Calculated properties

We ran r²SCAN+U on BO3W (space group C2/c) and found that its formation energy is -2.09 eV/atom. We ran r²SCAN+rVV10 on Bi2Ge3Te6 (space group R-3m) and found that its formation energy is -0.13 eV/atom. When it is measured, the formation enthalpy is -234 kJ/mol. When the (211) surface of Ag3Se4V (space group P-43m) is calculated with r²SCAN+rVV10 (remark: may be polar), the surface energy is 0.52 J/m2. We ran DFT (r2SCAN) on Ti2V2W2Zn (space group P4/mmm) and found that its calculated band gap is 0.00 eV. We ran r²SCAN+rVV10 on the (010) surface of SbClF6 (space group C2/m) and found that its surface energy is 0.12 J/m2. We ran Boltzmann equation in r²SCAN+rVV10 on CaCo2NiO6 (space group P-31m) (temperature: 300) and found that its mean lattice thermal conductivity in r2SCAN with dispersion forces at 300 K is 34.8 W/(m K), its lattice thermal conductivity in its worst direction at 300 K by the Boltzmann equation in r2SCAN is 8.98 W/(m K), its ratio of the best direction's lattice thermal conductivity to the worst's at 300 K by the Boltzmann equation in r2SCAN is 5.32, its mean width of the phonons, as a share of their frequency, at 300 K by the Boltzmann equation in r2SCAN is 0.51 % and its share of the lattice thermal conductivity that is tunnelling between modes at 300 K by the Boltzmann equation in r2SCAN is 1.71 %. We ran DFT (r2SCAN) on Zn3BeSe4 (space group P-4m2) (temperature: 300) and found that its lattice thermal conductivity in its best direction at 300 K by the Boltzmann equation in r2SCAN is 13.58 W/(m K), its mean lattice thermal conductivity with one isotope of each element at 300 K by the Boltzmann equation in r2SCAN is 12.55 W/(m K), its share of the heat-carrying phonons' scattering that is by four-phonon collisions at 300 K by the Boltzmann equation in r2SCAN is 11.7 %, its free path beyond which half of the heat is carried at 300 K by the Boltzmann equation in r2SCAN is 146.2 nm, its lattice thermal conductivity along a at 300 K by the Boltzmann equation in r2SCAN is 13.58 W/(m K) and its lattice thermal conductivity along b at 300 K by the Boltzmann equation in r2SCAN is 13.58 W/(m K). We ran r²SCAN+U on CuPtO2 (space group I-4m2) and found that its magnetic moment is 0.00 μB/atom. We ran r²SCAN, quasi-harmonic to first order on CrScSnV (space group F-43m) and found that its mean linear thermal expansion at 300 K by r2SCAN is 11.8 10⁻⁶/K, its mean linear thermal expansion from 300 to 1000 K by r2SCAN is 12.3 10⁻⁶/K, its mean Grüneisen parameter at 300 K by r2SCAN is 1.54 and its thermal pressure coefficient at 300 K by r2SCAN is 3.28 MPa/K. We ran hybrid DFT (HSE06) on LuWB4 (space group Pbam) and found that its calculated band gap is 0.43 eV. When LiSe2Ta (space group R-3m) is calculated with hybrid DFT (HSE06), the calculated band gap is 1.08 eV. We ran hybrid DFT (HSE06) on potassium dichloroiodate(I) (space group Pnma) and found that its calculated band gap is 3.33 eV. When Cl2ISb (space group P21/c) is calculated with HSE06+D3, the magnetic moment is 0.00 μB/atom. We ran DFT (r2SCAN) on BaGeSi (space group Pnma) and found that its shear modulus is 19 GPa and its Young's modulus is 49 GPa. When C3Nb4O2 (space group C2/m) is calculated with DFT (r2SCAN), the spread of the superconducting gap over the Fermi surface in r2SCAN is 44 %, the coherence length without defects in r2SCAN is 92 nm, the London penetration depth without defects in r2SCAN is 70 nm, the product of λ and the phonons' mean square energy in r2SCAN is 966 meV² and the logarithmic mean energy of the phonons that couple in r2SCAN is 29.8 meV. We ran DFT (r2SCAN) on Zr5Ti4 (space group P6/mmm) and found that its largest atomic moment is 0.85 μB, its magnetisation is 0.00 T and its size of the spin polarisation at Fermi level is 0.00 %.